Simulation summary

formula & space group & case & theory & remark & result \\
\hline
an extra Al atom in hydrogenated amorphous silicon carbonitride (SiCN:H) with 21% H & - & charge 0, mean over cells' lowest sites & DFT (r2SCAN) & not checked against measurements; the glass is a bond-switching model; the guest binds to a flaw of the glass in some cells; an electronic state is unsure & formation energy in the Al-rich limit (bulk Al reference) -2.21 eV; solution energy relative to an isolated Al atom -5.80 eV \\
Ga$_{2}$O$_{3}$ glass & - & one H2O molecule, lowest-energy site in one cell, centered 2.24 Å from the nearest atom of the pristine glass, shortest contact H–O 1.45 Å & r2SCAN+rVV10 & not checked against measurements; a learned potential made the glass; bonds of the glass change; for the intact gas, which may also react with the glass; a lower site may be missing & solution energy (relative to the free gas, negative if bound) -0.49 eV; zero-point energy correction to the solution energy 0.12 eV \\
Tl interstitial in a-Pd$_{78}$Cu$_{6}$Si$_{16}$ & - & initially placed in the largest voids and relaxed, averaged over sites & PBEsol on r2SCAN geometries & not checked against measurements; a learned potential made the glass & formation energy in the Tl-rich limit (bulk Tl reference) 0.15 eV; transition-state solution energy for the easiest hop, relative to bulk thallium 1.15 eV \\
an extra Na atom in amorphous SiOCN with 11% H & - & charge +1, Fermi level at mid-gap, mean over cells' lowest sites & PBEsol on r2SCAN geometries & not checked against measurements; the glass is a bond-switching model; the glass settled further in some cells & formation energy in the Na-rich limit (bulk Na reference) -1.27 eV; solution energy relative to an isolated Na atom -2.42 eV \\
Al interstitial in a-MgSiO$_{3}$ & - & in charge state +3, E$_{F}$ = (E$_{VBM}$ + E$_{CBM}$)/2, averaged over the most favourable site per cell & PBEsol on r2SCAN geometries & not checked against measurements; a learned potential made the glass & formation energy in the Al-rich limit (bulk Al reference) -2.41 eV; solution energy relative to an isolated Al atom -6.22 eV \\
amorphous silicon oxyfluoride (SiOF) whose F atomic fraction is 7% (represented by Si$_{36}$F$_{8}$O$_{68}$) & - & one Ne atom, lowest-energy site in one cell, centered 3.19 Å from the nearest atom of the pristine glass, shortest contact Ne–O 3.19 Å & r2SCAN on r2SCAN+rVV10 geometries & not checked against measurements; the glass is a bond-switching model & solution energy (relative to the free gas, negative if bound) -0.07 eV \\
one Al interstitial in FSG (SiOF) with 7% F & - & in charge state +2, E$_{F}$ = (E$_{VBM}$ + E$_{CBM}$)/2, averaged over the most favourable site per cell & DD-PBE0 on r2SCAN geometries & not checked against measurements; the glass is a bond-switching model & solution energy relative to an isolated Al atom -1.42 eV \\
CoSi$_{2}$ & Fm$\bar{3}$m, No. 225 & Pt-on-Si substitution (PtSi), element-rich limits at μ$_{i}$ = μ$_{i}$(pure element) or where a vacancy formation energy reaches zero, other compounds neglected & DFT (r2SCAN) & not checked against measurements & dissolution energy of Pt from bulk Pt (Co-rich) 0.36 eV; dissolution energy of Pt from bulk Pt (Si-rich) 0.97 eV \\